Calculated properties

Within r2SCAN+rVV10, monoclinic Cs<sub>2</sub>PtTe<sub>2</sub>S in P2<sub>1</sub>/m, #11 is found to have a bulk modulus K of 24 GPa.
Within r2SCAN meta-GGA, tetragonal zirconium silicon selenide (ZrSiSe) in P4/nmm, #129 is found to have a ⟨γ⟩_Wulff of 0.38 J/m2, a largest {hkl} Wulff area fraction of 81 %, a particle flatness (Wulff model) of 8.76, a Wulff shape elongation of 1 and an equilibrium crystal shape (ECS) sphericity Ψ of 0.48.
orthorhombic Ni<sub>3</sub>PbSn in Pnma, #62 was studied in r2SCAN meta-GGA, where its magnetic moment per atom equals 0.00 μ_B/atom.
Within r2SCAN+U, monoclinic Mg<sub>35</sub>Mn<sub>4</sub>GeO<sub>40</sub> in C2/m, #12 is found to have a magnetic moment per atom of 0.00 μ_B/atom.